We ran GFN1-xTB (tight binding) on In4NP3 in R3m and found that its lowest optical phonon at the zone centre (negative if imaginary) is 35.56 cm⁻¹.
When PbZnSeTe in Cc (on the lattice of CdZnSeTe) is calculated with r²SCAN, the lowest optical phonon at the zone centre (negative if imaginary) is 28.03 cm⁻¹.
When TiNiSi$_4$ in R$\bar{3}$m, #166 ([11$\bar{2}$0] axis strained uniaxially by -1.5%) is calculated with r²SCAN, the lowest optical phonon at the zone centre (negative if imaginary) is 154.8 cm⁻¹.
We ran PBEsol on PbMgZn$_2$Se$_2$Te$_2$ in Cm, #8 and found that its lowest optical phonon at the zone centre (negative if imaginary) is 43.72 cm⁻¹, its mean electronic relative permittivity is 11.24 and its long-wavelength refractive index (mean over directions) is 3.352.